crystal & space group & method & formation energy per atom [eV per atom] \\
\hline
intermetallic Ta3Ru2Al & P4/mmm & AM05 & -0.23 \\
niobium zirconium ruthenium carbide (NbZrRuC) & P-6m2 & PBEsol & -0.43 \\
beryllium zinc selenide (BeZnSe2) & P3m1 & rSCAN & -0.85 \\
intermetallic CoCuAl2 & Fm-3m & PBE & -0.35 \\
sodium strontium arsenide (NaSrAs) & P-62m & PBEsol & -0.87 \\
GaInBP3 & P3m1 & PET-OMat-S (machine-learned potential) & -0.03 \\
ZrNbMoC2 & R3m & PBEsol & -0.56 \\
intermetallic TiMo & Pm-3m & r2SCAN & -0.01 \\
ordered In0.5Al0.5Sb & P-4m2 & PBEsol & -0.09 \\
HfTi2NbN4 & P-6m2 & PET-OMAD-S (machine-learned potential) & -1.74 \\
Sc4CuAu3 & Im-3m & PBEsol & -0.68 \\
WNbC & R3m & PBEsol & -0.26 \\
intermetallic CaMg2Bi2 & P-3m1 & PET-MAD-S 1.6 (machine-learned potential) & -0.71 \\
titanium tantalum carbide (TiTa2C3) & P-3m1 & PBEsol & -0.79 \\
WSiC2 & R3m & PBEsol & 0.30 \\
cubic Laves phase HfW2 & - & PET-OMat-S (machine-learned potential) & -0.15 \\